Computed values

[PET-OMat-S (machine-learned potential)] NiAl₄ [No. 87], +1.2% isotropic strain within the (001) plane: mean atomic volume = 15 Å3/atom
[PET-OMAD-S+D3(BJ) (machine-learned potential)] C₈H₆N₂O₂Se₄ [No. 2], +0.8% isotropic strain within the (100) plane: mean atomic volume = 12 Å3/atom
[r2SCAN+rVV10] KScRu₂O₆ [No. 123]: mean atomic volume = 11 Å3/atom
[MS2] FeZn6 [Fm-3m], no spin: mean atomic volume = 14 Å3/atom